r²SCAN gives a-HfO₂ covered by Cu (remark: a learned potential made the glass; this method failed a lab check: effective work function on HfO₂) a WF_eff of 4.05 eV. r²SCAN predicts that a-Al₂O₃ covered by La₃Au (remark: a learned potential made the glass; this method failed a lab check: effective work function on HfO₂) has a WF_eff of 3.40 eV. r²SCAN predicts that a-Al₂O₃ covered by FeIr (remark: a learned potential made the glass; this method failed a lab check: effective work function on HfO₂) has a WF_eff of 4.79 eV. r²SCAN gives Fe on amorphous HfO2 (remark: a learned potential made the glass; this method failed a lab check: effective work function on HfO₂) a WF_eff of 4.15 eV. r²SCAN gives a-ZrO₂ covered by PbPt (remark: a learned potential made the glass; this method failed a lab check: effective work function on HfO₂) a WF_eff of 4.24 eV. r²SCAN gives a-HfO₂ covered by Pt₃Tl (remark: a learned potential made the glass; this method failed a lab check: effective work function on HfO₂) a WF_eff of 4.63 eV. r²SCAN gives BiRu on amorphous Al2O3 (remark: a learned potential made the glass; this method failed a lab check: effective work function on HfO₂) a WF_eff of 4.24 eV. r²SCAN gives a-Al₂O₃ covered by IrV (remark: a learned potential made the glass; this method failed a lab check: effective work function on HfO₂) a WF_eff of 4.24 eV.